First-principles data

Q: What does HSE06 with spin-orbit coupling give for BiYO3 (space group R3c)?
A: The overall proportion of CBM spin polarization along one axis from HSE06 is 97 %, the valley splitting at the valence band maximum (HSE06) is 0.000 meV and the HSE06 lowest direct band gap minus fundamental band gap, both including spin–orbit coupling is 0.15 eV.